Computed values

We ran r2SCAN+rVV10 on a (100)-oriented orthorhombic Ni-Bi compound NiBi surface [Cmcm] (3.7 Å film) (remark: doubtful) and found that its density of states N(E) averaged over approximately EF ± 0.2 eV is 0.654 states/eV per atom.